Simulation summary

compound; method; first-neighbor distance r(Co–O) [Å]; first-neighbor distance r(Sc–O) [Å]
CoScO₃ perovskite; r2SCAN+U; 1.91; 2.07